Calculated properties

| Crystal | Space group | System | Method | Remark | Result | experimental value |
|---|---|---|---|---|---|---|
| Ni6SbSn | R-3m, no. 166 | SL with (m, n) = (2, 2) | PBEsol | - | density of states within about 0.4 eV of the Fermi energy 0.619 states/eV per atom | - |
| MgN3SbZn | Cm, no. 8 | SL with (m, n) = (1, 1) | PET-OMat-S (machine-learned potential) | - | bulk modulus B_0 117 GPa | - |
| Co2Ir2Rh | P4/m, no. 83 | SL with (m, n) = (1, 1) | MS-B86bl | - | density of states within about 0.4 eV of the Fermi energy 1.192 states/eV per atom; spin polarisation of the electronic states near the Fermi level -0.42 %; maximum local spin moment 1.613 Bohr magnetons | - |
| AlRuTi | Pmma, no. 51 | SL with (m, n) = (2, 2) | r2SCAN | - | mean atomic volume 15.0 Å^3/atom | - |
| Cs2PdSb2 | Cmcm, no. 63 | - | SG4 | - | formation energy -0.45 eV atom⁻¹ | - |
| Ca4Co3Ir3Pb2 | R-3m, no. 166 | SL with (m, n) = (1, 1) | MACE-MPA-0 (machine-learned potential) | - | G_VRH 33.92 GPa; isotropic Young's modulus in the Voigt–Reuss–Hill (VRH) scheme 90.57 GPa; single-crystal elastic constant C11 157.0 GPa; single-crystal elastic constant C12 77.65 GPa; single-crystal elastic constant C13 64.30 GPa; single-crystal elastic constant C33 113.0 GPa | - |
| ordered Ba0.5Sr0.5Ag2Al | C2/m, no. 12 | SL with (m, n) = (2, 2) | PBEsol | - | density of states within about 0.4 eV of the Fermi energy 0.556 states/eV per atom | - |
| AlNbTa | P6_3/mmc, no. 194 | - | MN12-SX | - | computed VBM–CBM gap 0.00 eV | - |
| Ge2SeTe | - | sheet, two layers, turned 180°, Se over Te | rev-vdW-DF2 | doubtful | work function φ 3.68 eV | - |
| L10 CoNi | P4/mmm, no. 123 | SL with (m, n) = (1, 1) | HSE06 | - | density of states within about 0.4 eV of the Fermi energy 0.353 states/eV per atom; spin polarisation of the electronic states near the Fermi level -46.23 %; maximum local spin moment 2.009 Bohr magnetons | CoNi (Fm-3m): ordered moment 1.8 μB (for Co, neutron diffraction) |
| CsO2Sc | R-3m, no. 166 | - | PBEsol | - | elastic Debye temperature θ_D 426.7 K | - |
| Au4BiIn4Sn | P3m1, no. 156 | SL with (m, n) = (2, 2) | r2SCAN | - | computed VBM–CBM gap 0.00 eV | - |
| KBaSb | P63/mmc | - | PET-OMAD-S+D3(BJ) (machine-learned potential) | - | single-crystal elastic constant C44 18.56 GPa; Voigt-Reuss-Hill Poisson ratio ν_VRH 0.253; polycrystalline P-wave velocity 3.238 km s⁻¹; shear sound speed (polycrystalline) 1.862 km s⁻¹; elastic Debye temperature θ_D 187.9 K | - |
| PtSi2Ti | Cmcm, no. 63 | - | HSE06 | - | computed VBM–CBM gap 0.00 eV | - |
| orthorhombic Ga2Se3 | - | - | HSE06 | - | cell parameter a 3.865 Å; cell parameter along the b axis 11.70 Å; cell length c 5.665 Å; volumetric mass density 4.881 g/cm^3; average nearest-neighbor distance 2.385 Å; average distance from Ga to its 4 nearest neighbors 2.430 Å | - |
| Ge2TaV2Zr | P4mm, no. 99 | - | LDA | - | density of states within about 0.4 eV of the Fermi energy 0.511 states/eV per atom | - |
| Co4Pd | Immm, no. 71 | - | PBEsol | - | volumetric mass density 10.02 g/cm^3; average nearest-neighbor distance 2.405 Å; cell parameter a 2.547 Å; cell parameter along the b axis 3.479 Å; cell length c 12.80 Å; average distance from Pd to its 12 nearest neighbors 2.584 Å | - |
| Al2Bi2Sn | I4/mmm, no. 139 | - | MS-PBEl | - | density of states within about 0.4 eV of the Fermi energy 0.519 states/eV per atom | - |
| AgAlCo2 | P4/mmm, no. 123 | - | LDA | - | formation energy 0.02 eV atom⁻¹ | - |
| ordered Cu2Sn0.5Ge0.5STe2 | Pmn2_1, no. 31 | SL with (m, n) = (2, 2) | r2SCAN | - | formation energy -0.21 eV atom⁻¹ | - |
| Pt3Ta2Zn3 | Pmc2_1, no. 26 | SL with (m, n) = (2, 2) | AM05 | doubtful: it includes the strain energy of another functional's geometry | formation energy -0.31 eV atom⁻¹ | - |
| Ga2GeTe | R-3m, no. 166 | - | PET-OMat-S (machine-learned potential) | - | single-crystal elastic constant C44 26.44 GPa; largest normal-mode wavenumber at the simulation cell's Brillouin-zone center 138.8 cm-1; Voigt-Reuss-Hill Poisson ratio ν_VRH 0.336; polycrystalline P-wave velocity 3.610 km s⁻¹; shear sound speed (polycrystalline) 1.794 km s⁻¹; elastic Debye temperature θ_D 212.2 K | - |
| AgPN2 | I-42d | - | r2SCAN | - | hole conductivity effective mass (directional harmonic mean) 1.284 m_e | - |
| CoCu3Mg4 | P4/mmm, no. 123 | - | r2SCAN | - | formation energy 0.01 eV atom⁻¹ | - |